DFT results

The reaction OH* + Si(OH)(OtBu)3 → C12H27O4Si* + H2O (Si(OH)(OtBu)3 = tris(tert-butoxy)(hydroxy)silane) on a-SiO$_{2}$ with a surface OH coverage of 4.1 per nm² (1.45 nm² surface unit cell) was studied in r2SCAN+rVV10 (remark: this method missed its lab check on barriers; one patch of a glass that a learned potential made; the slab has a lower form), where its activation energy E$_{a}$ referenced to the adsorbed state equals 1.49 eV and its apparent barrier (transition state vs. separated reactants) equals -0.05 eV.

Within rev-vdW-DF2//r2SCAN+rVV10, the reaction Cl* + PH2(tBu) → PH(tBu)* + HCl (PH2(tBu) = (tert-butyl)phosphine) on Si(100)-(2×1), with one Cl on each dimer atom (1.18 nm² cell) (remark: r2SCAN+rVV10 missed its lab check on barriers; a higher saddle may lie on the way; the saddle may be that of another motion) is found to have an activation energy E$_{a}$ referenced to the adsorbed state of 1.08 eV and an apparent barrier (transition state vs. separated reactants) of 0.81 eV.